First-principles data

When C$_{4}$H$_{8}$B$_{8}$N$_{2}$ in C2/c, No. 15 is calculated with r2SCAN+rVV10, the average atomic basin volume of carbon from Bader analysis is 10.9 Å3, the average atomic basin volume of hydrogen from Bader analysis is 10.8 Å3, the average atomic basin volume of boron from Bader analysis is 5.5 Å3 and the average atomic basin volume of nitrogen from Bader analysis is 22.8 Å3.

We ran r2SCAN meta-GGA on Sc$_{2}$NiRu in P4/mmm, No. 123 and found that its formation enthalpy is -0.6 eV atom⁻¹.

We ran r2SCAN meta-GGA on Ca$_{2}$CeTaN$_{4}$ in P2/m, No. 10 and found that its N(E$_{F}$) including spin-orbit coupling is 0.37 per eV per atom.

We ran r2SCAN+rVV10 on La6Sn2Te3Se in C2/m and found that its mean atoms-in-molecules (AIM) charge on La is 1.53 e, its mean atoms-in-molecules (AIM) charge on Sn is -1.80 e, its mean atoms-in-molecules (AIM) charge on Te is -1.38 e and its mean atoms-in-molecules (AIM) charge on Se is -1.48 e.

When Zr$_{2}$TiRh$_{5}$ in Pbam, No. 55 is calculated with r2SCAN meta-GGA, the formation enthalpy is -0.9 eV atom⁻¹.

We ran r2SCAN shifted to the HSE06 gap + SOC on MgPbAt4 in C2/m and found that its refractive index (589 nm, nearly ⊥ bc plane) is 3.20, its index of refraction along b at a wavelength of 589 nm is 3.52 and its index of refraction at 589 nm for light polarized 5° from the c-axis is 3.53.

We ran r2SCAN meta-GGA on BaPd2In5 in Immm and found that its principal EFG component V$_{zz}$ at the Ba site is 8.05 ×10²¹ V/m², its electric field gradient asymmetry η at the barium nucleus is 0.13, its magnitude of e²qQ/h at the Ba site is 46.0 MHz, its highest ν$_{NQR}$(Ba) is 23.0 MHz, its principal EFG component V$_{zz}$ at the Pd site is 0.76 ×10²¹ V/m² and its electric field gradient asymmetry η at the palladium nucleus is 0.06.

When Cs$_{2}$SiS$_{3}$ in C2/m, No. 12 is calculated with r2SCAN+rVV10, the principal EFG component V$_{zz}$ at the Si site is -3.63 ×10²¹ V/m² and the electric field gradient asymmetry η at the silicon nucleus is 0.80.